Relaxed structures from a DFT study of interstitial O near the interface of SiO2 on the polar faces of 4H-SiC

They can include metastable forms and reference structures, such as a clean host or a free molecule. Learned potentials proposed many of the starting structures, and made any amorphous part.

A periodic cell (C91H8O64Si120), relaxed in r2SCAN:
283
Lattice="11.0972 0 0 -0.4268 11.089 0 -0.8096 0.6209 25.9901" pbc="T T T"
C 4.079 4.64 0.495
C 4.949 1.641 0.633
C 3.19 7.63 0.62
C 7.983 1.045 0.712
C 0.992 5.305 0.721
C 6.178 6.869 0.687
C 8.303 9.026 0.681
C 10.871 0.114 0.752
C 1.904 2.385 0.752
C 10.034 3.057 0.772
C 7.056 3.903 0.751
C 9.206 6.073 0.804
C 0.208 8.292 0.796
C 5.324 9.82 0.768
C 2.337 10.564 0.75
Si 3.644 2.903 1.224
Si 2.773 5.858 1.164
Si 7.06 10.321 1.242
Si 6.619 2.188 1.315
Si 5.758 5.136 1.28
Si 7.875 7.325 1.34
Si 4.898 8.09 1.322
Si 1.918 8.823 1.339
Si 1.479 0.664 1.374
Si 0.625 3.582 1.375
Si 8.758 4.325 1.374
Si -0.204 6.59 1.429
Si 10.007 9.501 1.366
Si 4.055 11.048 1.351
Si 9.653 1.369 1.479
C 2.768 5.848 3.121
C 6.622 2.171 3.196
C 3.638 2.904 3.152
C 8.757 4.367 3.247
C 5.747 5.118 3.183
C 7.895 7.324 3.224
C 4.899 8.076 3.207
C 1.929 8.81 3.231
C 7.069 10.31 3.155
C 4.065 11.044 3.23
C 1.491 0.671 3.257
C 9.624 1.393 3.315
C 0.638 3.612 3.254
C -0.201 6.577 3.284
C 10.027 9.523 3.251
Si 6.224 0.445 3.803
Si 5.329 3.391 3.825
Si 2.359 4.129 3.816
Si 7.455 5.6 3.844
Si 4.466 6.347 3.817
Si 6.612 8.578 3.822
Si 3.209 1.185 3.852
Si 0.231 1.898 3.915
Si 8.322 2.643 3.868
Si 10.465 4.848 3.883
Si 1.516 7.077 3.851
Si 9.6 7.808 3.883
Si 3.632 9.312 3.863
Si 0.643 10.029 3.882
Si 8.754 10.754 3.882
C 6.266 0.446 5.658
C 8.325 2.649 5.748
C 5.329 3.384 5.732
C 2.357 4.126 5.733
C 7.452 5.6 5.739
C 4.464 6.349 5.726
C 6.605 8.574 5.729
C 3.215 1.173 5.758
C 0.22 1.897 5.791
C 10.458 4.851 5.762
C 1.505 7.079 5.751
C 9.595 7.807 5.769
C 3.636 9.32 5.763
C 0.639 10.028 5.784
C 8.758 10.757 5.765
Si 6.62 2.153 6.35
Si 4.159 11.062 6.307
Si 1.493 0.662 6.424
Si 9.59 1.403 6.376
Si 3.627 2.887 6.38
Si 0.652 3.627 6.38
Si 8.742 4.37 6.365
Si 5.736 5.114 6.354
Si 2.77 5.846 6.382
Si -0.21 6.575 6.371
Si 7.87 7.33 6.36
Si 4.895 8.078 6.367
Si 1.918 8.805 6.411
Si 10.025 9.529 6.404
Si 7.051 10.289 6.372
O 3.098 10.803 8.03
C 6.63 2.183 8.242
C 8.729 4.366 8.246
C 5.712 5.111 8.243
C -0.257 6.538 8.25
C 7.841 7.326 8.242
C 4.455 11.145 8.159
C 1.3 0.68 8.327
C 9.527 1.413 8.251
C 3.6 2.857 8.287
C 0.639 3.62 8.264
C 2.749 5.836 8.286
C 4.862 8.079 8.27
C 1.782 8.692 8.315
C 9.993 9.515 8.295
C 7.08 10.282 8.276
Si 7.007 3.884 8.837
Si 9.134 6.098 8.834
Si 7.861 0.936 8.914
Si 4.967 1.732 8.934
Si 1.88 2.373 8.942
Si 10.026 3.111 8.854
Si 4.015 4.597 8.92
Si 1.036 5.334 8.917
Si 6.138 6.831 8.892
Si 3.155 7.566 8.937
Si 0.117 8.224 8.921
Si 8.3 9.032 8.908
Si 5.413 9.765 8.919
Si 10.314 11.276 8.926
Si 1.92 10.402 9.02
C 10.03 3.09 10.722
C 6.966 3.848 10.693
C 9.135 6.111 10.688
C 7.851 0.922 10.832
C 1.883 2.399 10.849
C 4.015 4.603 10.831
C 1.028 5.337 10.833
C 6.141 6.824 10.792
C 3.168 7.564 10.843
C 0.151 8.277 10.817
C 8.268 9.036 10.809
C 5.294 9.774 10.822
C 2.264 10.506 10.828
C -0.718 11.266 10.823
C 4.863 1.655 10.862
Si 8.71 4.348 11.121
Si 1.422 0.677 11.442
Si 5.749 5.087 11.399
Si -0.289 6.545 11.423
Si 7.855 7.292 11.403
Si 9.977 9.532 11.425
Si 3.996 10.993 11.448
Si 9.553 1.426 11.476
Si 6.585 2.164 11.463
Si 3.579 2.896 11.509
Si 0.58 3.616 11.473
Si 2.741 5.835 11.47
Si 4.88 8.055 11.475
Si 1.857 8.771 11.456
Si 6.999 10.277 11.454
C 8.714 4.33 12.846
C 1.442 0.669 13.292
C 5.789 5.074 13.282
C -0.314 6.522 13.326
C 7.873 7.264 13.303
C 1.845 8.784 13.324
C 9.986 9.55 13.294
C 6.995 10.275 13.342
C 6.593 2.172 13.396
C 0.54 3.619 13.431
C 2.758 5.851 13.379
C 4.894 8.05 13.418
C 3.989 10.973 13.385
C 9.555 1.45 13.457
C 3.558 2.912 13.473
Si 7.609 5.431 13.817
Si 8.326 2.874 13.907
Si 10.167 4.784 13.879
Si 4.53 6.293 13.939
Si 1.392 7.058 13.926
Si 9.567 7.806 13.875
Si 0.586 10.036 13.916
Si 6.138 0.421 13.968
Si 3.138 1.138 13.969
Si 0.198 1.87 14.02
Si 5.321 3.406 13.977
Si 6.636 8.522 13.982
Si 3.532 9.21 14.043
Si 8.7 10.774 13.954
Si 2.224 4.186 14.061
C 8.687 4.401 15.172
H 1.232 7.13 15.373
O 9.508 7.941 15.507
O 6.019 0.426 15.586
O 2.943 1.013 15.602
O 5.487 3.619 15.61
O 4.773 6.16 15.569
O 6.961 8.563 15.616
O 0.645 10.209 15.562
O 8.704 10.519 15.587
O 0.415 1.66 15.68
O 1.978 4.472 15.68
O 3.312 8.942 15.664
Si 1.518 0.542 16.243
Si 8.459 9.007 16.156
H 8.664 4.444 16.258
Si 5.169 4.91 16.537
Si 6.202 0.739 17.148
H 10.389 1.749 17.104
Si 2.383 5.129 17.116
O 2.428 6.746 17.11
Si 3.07 8.241 17.124
O 7.431 1.776 17.31
O 3.865 4.567 17.429
O 6.263 5.279 17.663
O 8.733 8.964 17.722
O 4.868 1.445 17.755
O 4.536 8.167 17.79
O 1.222 11.507 17.842
O 6.067 10.398 17.868
O 9.996 1.523 17.959
O 2.09 9.107 18.08
O 1.484 4.578 18.342
Si 8.586 2.15 18.382
O 8.707 3.773 18.512
Si 5.565 9.06 18.643
O 8.937 6.481 18.701
Si 8.377 7.985 18.955
Si 1.472 10.325 18.953
O 6.765 8.063 19.065
Si 4.546 2.209 19.153
O 2.984 2.597 19.285
Si 5.874 5.033 19.26
O 5.484 3.476 19.414
Si 8.693 5.073 19.483
O 0.051 10.011 19.642
Si 1.875 3.698 19.663
H 4.823 5.926 19.737
O 8.138 1.454 19.775
O 4.83 9.55 19.981
O 7.221 5.226 20.141
O 0.522 2.99 20.207
O 2.49 10.668 20.188
O 4.958 1.159 20.302
O 9.041 8.582 20.289
O 9.798 4.868 20.636
Si 4.046 10.761 20.683
Si 10.085 9.694 20.817
O 2.432 4.648 20.883
Si 8.66 1.169 21.273
Si -0.523 3.605 21.297
O 9.248 10.991 21.301
O 9.51 2.48 21.726
O 1.064 6.709 21.748
O -0.222 9.039 22.072
O 7.346 0.929 22.206
Si 1.652 5.254 22.176
O 4.52 10.66 22.23
O 0.403 4.231 22.495
Si 0.21 7.651 22.752
Si 5.625 11.518 23.069
O 9.982 6.808 23.196
O 2.535 5.515 23.508
O 5.228 1.568 23.833
O 1.16 7.93 24.039
O 8.856 4.47 24.089
O 4.122 3.707 24.211
O 9.8 2.043 24.31
O 5.091 5.996 24.297
O 3.954 8.189 24.26
O 6.697 8.247 24.261
O 2.41 10.125 24.329
O 8.724 10.389 24.315
O 6.174 10.649 24.302
O 0.018 11.233 24.324
O 2.628 1.593 24.358
Si 9.612 5.887 24.465
Si 3.691 5.182 24.599
Si 4.083 2.212 24.743
Si 5.339 7.518 24.808
Si 2.46 8.569 24.761
Si 7.338 9.67 24.821
Si 1.516 11.324 24.898
Si 9.653 11.632 24.877
Si 8.825 3.131 25.033
O 7.474 2.146 25.304
O -0.072 5.674 25.279
O 8.571 6.776 25.345
H 1.011 3.014 25.647
H 6.281 4.528 25.646
H -0.617 8.865 25.69
H 4.473 10.449 25.666

A periodic cell (C91H8O64Si120, charge +2), relaxed in r2SCAN:
283
Lattice="11.0972 0 0 -0.4268 11.089 0 -0.8096 0.6209 25.9901" pbc="T T T"
C 4.069 4.621 0.488
C 4.934 1.625 0.628
C 3.18 7.609 0.602
C 10.858 0.097 0.743
C 7.971 1.026 0.707
C 1.892 2.37 0.743
C 7.045 3.878 0.749
C 0.98 5.287 0.708
C 6.172 6.846 0.67
C 8.289 9.006 0.673
C 2.324 10.547 0.735
C 10.022 3.037 0.768
C 9.194 6.05 0.797
C 0.189 8.271 0.775
C 5.311 9.802 0.757
Si 2.761 5.839 1.14
Si 3.632 2.889 1.206
Si 7.049 10.303 1.219
Si 1.464 0.648 1.349
Si 6.604 2.165 1.303
Si 5.748 5.115 1.26
Si 7.865 7.303 1.321
Si 4.891 8.065 1.285
Si 1.9 8.801 1.298
Si 9.992 9.483 1.343
Si 4.039 11.031 1.323
Si 0.611 3.566 1.361
Si 8.748 4.301 1.365
Si -0.216 6.57 1.412
Si 9.642 1.351 1.467
C 2.756 5.829 3.111
C 1.474 0.657 3.244
C 6.605 2.145 3.201
C 3.624 2.887 3.15
C 8.743 4.342 3.249
C 5.739 5.093 3.173
C 7.888 7.301 3.214
C 4.897 8.044 3.179
C 1.905 8.788 3.198
C 10.013 9.505 3.237
C 7.056 10.288 3.151
C 4.045 11.019 3.223
C 9.609 1.377 3.314
C 0.625 3.597 3.251
C -0.213 6.558 3.275
Si 6.209 0.417 3.776
Si 3.185 1.173 3.818
Si 5.316 3.372 3.812
Si 2.344 4.115 3.803
Si 7.446 5.579 3.83
Si 4.456 6.316 3.789
Si 1.503 7.058 3.827
Si 6.607 8.551 3.796
Si 3.614 9.263 3.779
Si 0.627 10.014 3.849
Si 0.215 1.887 3.901
Si 8.305 2.621 3.866
Si 10.451 4.832 3.873
Si 9.591 7.79 3.864
Si 8.745 10.737 3.864
C 6.24 0.403 5.676
C 5.315 3.362 5.731
C 2.345 4.114 5.733
C 7.446 5.582 5.734
C 4.461 6.312 5.706
C 1.498 7.071 5.741
C 6.604 8.546 5.712
C 3.618 9.227 5.68
C 3.2 1.152 5.765
C 0.205 1.891 5.791
C 8.292 2.62 5.764
C 10.444 4.843 5.764
C 9.593 7.799 5.758
C 0.635 10.023 5.76
C 8.75 10.744 5.756
Si 4.091 10.965 6.108
Si 5.738 5.092 6.344
Si 7.878 7.309 6.346
Si 4.909 8.02 6.328
Si 1.476 0.657 6.394
Si 9.577 1.388 6.375
Si 6.578 2.124 6.352
Si 3.62 2.893 6.38
Si 0.637 3.626 6.377
Si 8.728 4.352 6.36
Si 2.765 5.841 6.37
Si -0.213 6.572 6.359
Si 1.915 8.799 6.359
Si 10.025 9.519 6.382
Si 7.058 10.25 6.353
C 4.38 10.694 7.918
C 8.717 4.348 8.246
C 5.721 5.089 8.24
C -0.207 6.595 8.245
C 7.874 7.319 8.232
C 4.909 7.984 8.238
C 1.402 0.71 8.302
C 9.534 1.404 8.257
C 6.513 2.076 8.266
C 3.57 2.96 8.3
C 0.621 3.648 8.264
C 2.743 5.882 8.279
C 1.953 8.861 8.277
C 10.031 9.54 8.278
C 7.094 10.259 8.26
O 4.019 0.37 8.7
Si 6.987 3.854 8.85
Si 9.165 6.109 8.836
Si 7.854 0.908 8.94
Si 10.02 3.114 8.864
Si 4.009 4.675 8.936
Si 1.043 5.362 8.925
Si 6.194 6.783 8.897
Si 3.197 7.585 8.939
Si 0.196 8.305 8.916
Si 8.344 9.016 8.912
Si 5.487 9.61 8.933
Si 10.365 11.286 8.925
Si 1.866 2.444 8.957
Si 4.851 1.928 9.101
Si 2.058 10.544 9.061
C 10.035 3.103 10.726
C 6.971 3.853 10.7
C 9.153 6.125 10.684
C 7.855 0.933 10.845
C 4.02 4.636 10.844
C 1.039 5.357 10.834
C 6.159 6.836 10.791
C 3.179 7.59 10.839
C 0.182 8.305 10.803
C 8.287 9.049 10.803
C 5.295 9.797 10.799
C -0.698 11.289 10.817
C 4.864 1.707 10.941
C 1.889 2.427 10.86
C 2.269 10.534 10.871
Si 8.722 4.365 11.129
Si 5.757 5.104 11.419
Si -0.273 6.568 11.424
Si 7.874 7.303 11.413
Si 9.999 9.553 11.427
Si 1.423 0.709 11.472
Si 9.566 1.442 11.489
Si 6.61 2.187 11.514
Si 0.58 3.642 11.491
Si 2.744 5.864 11.489
Si 4.889 8.063 11.488
Si 1.87 8.793 11.477
Si 7.016 10.289 11.464
Si 4.001 11.015 11.494
Si 3.564 2.947 11.572
C 8.719 4.348 12.852
C 1.452 0.695 13.307
C 5.799 5.091 13.291
C -0.303 6.547 13.32
C 7.885 7.28 13.301
C 1.857 8.805 13.333
C 10 9.57 13.288
C 7.003 10.287 13.341
C 6.608 2.191 13.425
C 0.544 3.642 13.436
C 2.764 5.876 13.388
C 4.906 8.068 13.416
C 4.004 10.991 13.402
C 9.567 1.466 13.461
C 3.561 2.942 13.507
Si 7.62 5.451 13.829
Si 8.342 2.896 13.929
Si 10.175 4.809 13.884
Si 1.398 7.082 13.942
Si 9.578 7.827 13.879
Si 0.595 10.058 13.93
Si 6.153 0.435 13.995
Si 3.146 1.158 13.996
Si 0.206 1.894 14.04
Si 5.334 3.43 14.009
Si 4.539 6.312 13.954
Si 6.649 8.535 13.99
Si 8.711 10.788 13.962
Si 2.221 4.216 14.089
Si 3.542 9.224 14.064
C 8.703 4.428 15.18
H 1.227 7.153 15.386
O 9.518 7.96 15.504
O 6.026 0.426 15.6
O 2.95 1.02 15.619
O 5.505 3.649 15.629
O 4.787 6.183 15.574
O 6.971 8.572 15.614
O 0.645 10.231 15.569
O 8.71 10.528 15.586
O 0.429 1.686 15.689
O 1.958 4.504 15.692
O 3.319 8.95 15.67
Si 8.466 9.018 16.17
Si 1.52 0.56 16.267
H 8.684 4.473 16.266
Si 5.172 4.939 16.563
Si 2.374 5.15 17.138
O 2.422 6.766 17.11
Si 3.073 8.256 17.144
Si 6.213 0.741 17.17
H 10.417 1.809 17.155
O 7.443 1.778 17.306
O 3.857 4.585 17.425
O 6.261 5.31 17.684
O 8.737 8.967 17.73
O 4.877 1.444 17.768
O 4.541 8.174 17.794
O 1.643 0.436 17.86
O 6.083 10.394 17.87
O 9.999 1.528 17.979
O 2.091 9.132 18.08
Si 8.585 2.158 18.393
O 1.478 4.587 18.355
O 8.704 3.781 18.508
O 8.939 6.484 18.7
Si 5.571 9.064 18.655
Si 8.379 7.985 18.965
Si 1.467 10.337 18.97
O 6.767 8.062 19.071
Si 4.551 2.216 19.164
O 2.989 2.606 19.277
Si 5.881 5.044 19.286
O 5.491 3.484 19.409
Si 8.699 5.078 19.486
O 0.046 10.015 19.647
Si 1.875 3.696 19.671
O 8.124 1.458 19.779
H 4.825 5.929 19.768
O 4.828 9.562 19.983
O 0.527 2.981 20.213
O 7.232 5.23 20.157
O 2.485 10.678 20.201
O 4.955 1.17 20.319
O 9.039 8.583 20.298
O 9.81 4.868 20.632
Si 4.043 10.769 20.689
Si 10.079 9.699 20.822
O 2.433 4.646 20.89
Si 8.655 1.172 21.274
Si -0.523 3.601 21.296
O 9.243 10.996 21.307
O 9.503 2.484 21.727
O 1.053 6.707 21.742
O -0.231 9.043 22.079
O 7.347 0.927 22.218
Si 1.641 5.253 22.172
O 4.513 10.657 22.237
O 0.397 4.229 22.501
Si 0.193 7.646 22.74
Si 5.624 11.511 23.066
O 9.967 6.801 23.191
O 2.522 5.521 23.509
O 5.232 1.556 23.846
O 1.139 7.917 24.039
O 8.837 4.456 24.087
O 4.101 3.691 24.203
O 3.948 8.167 24.248
O 6.695 8.226 24.249
O 9.79 2.027 24.305
O 5.09 5.97 24.293
O 2.409 10.108 24.322
O 8.718 10.365 24.311
O 6.164 10.636 24.306
O 0.007 11.213 24.316
O 2.617 1.578 24.35
Si 9.6 5.872 24.449
Si 3.68 5.17 24.58
Si 4.071 2.197 24.726
Si 2.451 8.547 24.733
Si 5.336 7.496 24.783
Si 7.328 9.651 24.802
Si 1.507 11.305 24.874
Si 9.641 11.614 24.858
Si 8.813 3.114 25.02
O 7.465 2.126 25.306
O -0.087 5.647 25.273
O 8.562 6.757 25.343
H 0.999 3.005 25.637
H 6.272 4.495 25.643
H -0.647 8.837 25.67
H 4.464 10.438 25.654

A periodic cell (C91H8O64Si120, charge +2), relaxed in r2SCAN:
283
Lattice="11.0972 0 0 -0.4268 11.089 0 -0.8096 0.6209 25.9901" pbc="T T T"
C 4.065 4.621 0.483
C 4.932 1.625 0.632
C 3.174 7.613 0.604
C 10.856 0.098 0.744
C 7.968 1.028 0.707
C 1.89 2.369 0.743
C 7.043 3.871 0.746
C 0.973 5.285 0.696
C 6.164 6.85 0.673
C 8.283 9.013 0.678
C 2.321 10.548 0.74
C 10.02 3.035 0.765
C 9.193 6.048 0.786
C 0.188 8.277 0.786
C 5.306 9.806 0.761
Si 2.755 5.839 1.126
Si 3.628 2.887 1.208
Si 5.748 5.111 1.245
Si 7.04 10.313 1.222
Si 6.6 2.159 1.315
Si 7.863 7.305 1.308
Si 4.881 8.073 1.291
Si 1.901 8.807 1.313
Si 9.987 9.488 1.35
Si 4.034 11.033 1.334
Si 1.462 0.648 1.355
Si 0.609 3.565 1.357
Si 8.746 4.298 1.358
Si -0.218 6.572 1.405
Si 9.639 1.35 1.469
C 3.62 2.886 3.149
C 2.746 5.827 3.091
C 1.471 0.657 3.248
C 6.601 2.134 3.213
C 0.623 3.596 3.248
C 8.744 4.339 3.241
C 5.744 5.085 3.155
C 7.894 7.296 3.199
C 4.885 8.056 3.196
C 1.908 8.795 3.217
C 10.005 9.511 3.244
C 7.041 10.306 3.156
C 4.036 11.026 3.227
C 9.606 1.375 3.314
C -0.212 6.557 3.267
Si 4.451 6.298 3.736
Si 6.174 0.416 3.83
Si 3.184 1.169 3.838
Si 5.314 3.364 3.808
Si 2.342 4.113 3.797
Si 7.449 5.574 3.815
Si 1.503 7.061 3.821
Si 6.624 8.563 3.751
Si 3.603 9.302 3.828
Si 0.212 1.885 3.902
Si 8.303 2.618 3.865
Si 10.451 4.831 3.867
Si 9.597 7.792 3.856
Si 0.62 10.019 3.861
Si 8.73 10.741 3.874
C 4.46 6.266 5.644
C 6.168 0.4 5.739
C 5.316 3.35 5.721
C 2.344 4.124 5.729
C 7.452 5.577 5.721
C 1.503 7.068 5.734
C 9.607 7.797 5.749
C 6.656 8.552 5.659
C 3.182 1.163 5.757
C 0.198 1.892 5.788
C 8.297 2.619 5.757
C 10.448 4.843 5.758
C 3.621 9.282 5.765
C 0.624 10.024 5.772
C 8.717 10.745 5.773
Si 4.935 8.003 6.086
Si 5.75 5.064 6.317
Si 7.904 7.3 6.321
Si 1.475 0.667 6.399
Si 9.576 1.388 6.375
Si 6.59 2.12 6.362
Si 3.611 2.89 6.375
Si 0.64 3.624 6.37
Si 8.737 4.344 6.356
Si 2.767 5.846 6.353
Si -0.205 6.568 6.356
Si 1.899 8.787 6.381
Si 10.006 9.526 6.387
Si 7.005 10.266 6.368
Si 4.04 11.027 6.382
C 5.222 7.728 7.892
C 8.739 4.345 8.243
C 5.745 5.031 8.215
C -0.195 6.587 8.244
C 7.937 7.313 8.209
C 1.453 0.692 8.297
C 9.559 1.385 8.257
C 6.573 2.104 8.257
C 3.594 2.927 8.284
C 0.646 3.644 8.258
C 2.803 5.908 8.28
C 1.828 8.837 8.291
C 9.966 9.549 8.281
C 6.947 10.232 8.287
C 3.987 11.097 8.299
O 4.44 8.498 8.677
Si 7.019 3.811 8.845
Si 9.206 6.086 8.835
Si 7.866 0.919 8.932
Si 1.897 2.419 8.94
Si 10.037 3.105 8.861
Si 4.039 4.628 8.94
Si 1.049 5.352 8.927
Si 6.339 6.657 8.897
Si 0.128 8.322 8.919
Si 8.274 9.037 8.925
Si 2.284 10.566 8.947
Si -0.685 11.276 8.923
Si 4.856 1.719 8.958
Si 2.915 7.59 9.068
Si 5.272 10.057 9.075
C 10.039 3.104 10.722
C 6.974 3.857 10.694
C 9.15 6.127 10.681
C 7.863 0.934 10.84
C 1.893 2.426 10.845
C 4.021 4.634 10.841
C 1.038 5.356 10.834
C 6.147 6.845 10.757
C 0.162 8.312 10.809
C 8.269 9.058 10.814
C 2.305 10.543 10.833
C -0.687 11.287 10.814
C 4.86 1.68 10.887
C 3.133 7.583 10.891
C 5.291 9.843 10.896
Si 8.722 4.361 11.127
Si 1.446 0.699 11.444
Si 5.755 5.098 11.412
Si -0.276 6.574 11.429
Si 7.873 7.312 11.412
Si 9.989 9.563 11.43
Si 9.574 1.44 11.483
Si 6.59 2.179 11.483
Si 3.579 2.923 11.534
Si 0.586 3.632 11.485
Si 2.736 5.843 11.514
Si 4.878 8.082 11.479
Si 1.844 8.836 11.485
Si 7.02 10.306 11.498
Si 3.982 11.045 11.546
C 8.722 4.351 12.848
C 1.455 0.698 13.294
C 5.799 5.098 13.281
C -0.305 6.549 13.322
C 7.879 7.283 13.297
C 1.847 8.819 13.339
C 9.994 9.577 13.293
C 6.602 2.192 13.406
C 0.546 3.643 13.43
C 2.762 5.874 13.4
C 4.901 8.07 13.408
C 7.005 10.298 13.365
C 3.994 11.004 13.441
C 9.565 1.468 13.457
C 3.563 2.941 13.488
Si 7.619 5.451 13.825
Si 8.337 2.895 13.916
Si 10.176 4.808 13.883
Si 1.395 7.089 13.943
Si 9.574 7.832 13.879
Si 0.59 10.071 13.933
Si 6.15 0.447 14.006
Si 3.138 1.171 14.007
Si 0.206 1.894 14.029
Si 5.33 3.431 13.993
Si 4.539 6.314 13.954
Si 6.645 8.541 13.993
Si 8.712 10.795 13.976
Si 2.223 4.21 14.087
Si 3.535 9.233 14.069
C 8.697 4.426 15.175
H 1.225 7.16 15.387
O 9.511 7.959 15.503
O 6.035 0.444 15.611
O 2.933 1.053 15.631
O 5.504 3.651 15.614
O 4.794 6.185 15.572
O 6.969 8.573 15.617
O 0.643 10.243 15.571
O 8.715 10.531 15.599
O 0.414 1.69 15.682
O 1.957 4.495 15.69
O 3.317 8.943 15.671
Si 8.464 9.02 16.174
Si 1.508 0.574 16.272
H 8.674 4.469 16.261
Si 5.174 4.935 16.556
H 10.402 1.811 17.145
Si 2.375 5.145 17.134
O 2.423 6.762 17.11
Si 3.069 8.254 17.147
Si 6.215 0.75 17.181
O 7.441 1.79 17.318
O 3.859 4.581 17.419
O 6.261 5.3 17.681
O 8.736 8.967 17.733
O 4.876 1.45 17.776
O 4.536 8.179 17.798
O 1.634 0.44 17.864
O 6.082 10.399 17.876
O 10 1.534 17.979
O 2.083 9.131 18.078
Si 8.588 2.163 18.401
O 1.478 4.586 18.352
O 8.707 3.786 18.518
O 8.938 6.489 18.708
Si 5.569 9.068 18.658
Si 8.375 7.989 18.971
Si 1.462 10.338 18.969
O 6.763 8.065 19.072
Si 4.545 2.22 19.172
O 2.982 2.604 19.281
Si 5.876 5.047 19.284
O 5.48 3.49 19.422
Si 8.696 5.084 19.494
O 0.041 10.015 19.65
Si 1.87 3.697 19.671
O 8.129 1.459 19.784
H 4.822 5.939 19.756
O 4.826 9.565 19.986
O 0.518 2.988 20.213
O 7.225 5.235 20.157
O 2.481 10.677 20.2
O 4.949 1.173 20.327
O 9.031 8.591 20.304
O 9.803 4.875 20.643
Si 4.037 10.77 20.692
Si 10.076 9.703 20.827
O 2.43 4.648 20.888
Si 8.654 1.175 21.281
Si -0.527 3.606 21.301
O 9.245 11.001 21.317
O 9.499 2.489 21.733
O 1.054 6.711 21.743
O -0.232 9.044 22.082
O 7.344 0.928 22.221
Si 1.64 5.256 22.171
O 4.509 10.656 22.24
O 0.396 4.233 22.504
Si 0.192 7.647 22.741
Si 5.619 11.512 23.067
O 9.965 6.799 23.184
O 2.523 5.523 23.506
O 5.227 1.557 23.846
O 1.133 7.916 24.044
O 8.83 4.453 24.083
O 4.102 3.691 24.203
O 3.94 8.169 24.248
O 9.784 2.025 24.304
O 5.088 5.974 24.297
O 6.69 8.228 24.257
O 2.404 10.111 24.322
O 8.715 10.364 24.314
O 6.159 10.638 24.308
O 0.004 11.214 24.319
O 2.614 1.58 24.356
Si 9.596 5.867 24.439
Si 3.679 5.169 24.578
Si 4.069 2.198 24.731
Si 2.444 8.552 24.736
Si 5.328 7.501 24.785
Si 7.324 9.656 24.807
Si 1.503 11.308 24.879
Si 9.639 11.613 24.861
Si 8.808 3.111 25.018
O 7.458 2.127 25.306
O -0.093 5.64 25.265
O 8.565 6.758 25.336
H 0.997 3 25.637
H 6.272 4.473 25.64
H -0.64 8.853 25.68
H 4.456 10.44 25.658
